Simulation summary

We ran rev-vdW-DF2 on the reaction Ru(dmbd)(CO)3* + O* → Ru(CH3C(CH2)C(CH2)CH2)(CO)3* + OH* on Ru(10-15) (dmbd: 2,3-dimethylbutadiene) (remark: the barrier may be too low, as DFT didn't follow the whole path; a much lower path may exist) and found that its C–H distance in the transition state, breaking bond is 1.68 Å, its dTS(H-O), forming bond is 1.06 Å, its magnitude of the TS imaginary frequency with the slab atoms held fixed is 159 1/cm, its net QTAIM charge on the adsorbate in the transition state is -2.06 e and its ZPVE correction to the forward barrier height is -0.10 eV.
We ran rev-vdW-DF2 on the bond-breaking step CH3OH* → CH2OH* + H* on fluorine-precovered molybdenum (110), 10.7 F nm⁻² (1.12 nm² surface supercell) (remark: the layer has a lower arrangement that the search missed; the barrier may be too high, as the path starts above the reactants' lowest state; counts from the reactant's rearranged layer; the top may be too high, as its layer is in a higher form than the reactant's) and found that its C–H distance in the transition state, breaking bond is 1.54 Å, its magnitude of the TS imaginary frequency with the slab atoms held fixed is 952 1/cm, its net QTAIM charge on the adsorbate in the transition state is -0.25 e and its ZPVE correction to the forward barrier height is -0.18 eV.
When the reaction RhCp(CO)2* + O* → Rh(cyclo[CCHCHCHCH])(CO)2* + OH* on Rh(211) is calculated with rev-vdW-DF2 (remark: the barrier may be far too high, as the path may not begin at the reactant's lowest pose), the C–H distance in the transition state, breaking bond is 1.47 Å, the dTS(H-O), forming bond is 1.26 Å, the magnitude of the TS imaginary frequency with the slab atoms held fixed is 1655 1/cm, the net QTAIM charge on the adsorbate in the transition state is -1.15 e and the ZPVE correction to the forward barrier height is -0.21 eV.
We ran rev-vdW-DF2 on the H-transfer step from adsorbed CH3CH2C to the Ir(211) surface, CH3CH2C* → CH3CHC* + H* and found that its C–H distance in the transition state, breaking bond is 1.48 Å, its magnitude of the TS imaginary frequency with the slab atoms held fixed is 693 1/cm, its net QTAIM charge on the adsorbate in the transition state is -0.25 e and its ZPVE correction to the forward barrier height is -0.13 eV.